paraelectric NbLiO3 by PBE → hole conductivity effective mass (directional harmonic mean) 1.830 m_e
GaIn4P4As (Cm, No. 8), under biaxial strain of -1% in the (001) plane by PBEsol → hole conductivity effective mass (directional harmonic mean) 0.102 m_e, strain energy per atom 1.619 meV atom⁻¹, ⟨σ∥⟩ (tension positive) -1.036 GPa
Sb2Se2Te, 2D sheet, in-plane strain: +1.6%, biaxial by GLLB-SC → hole conductivity effective mass (directional harmonic mean) 0.517 m_e
ZrSiC2 (P63mc, No. 186) by PBEsol → hole conductivity effective mass (directional harmonic mean) 0.203 m_e